{"compound": "SrSnO2", "space_group": "P4mm, No. 99", "method": "PBEsol+D3(BJ)", "remark": "doubtful: it relaxed to a cell whose proportions differ from the given one's by over 8%; without LO-TO splitting", "top zone-centre optical mode [1/cm]": 368}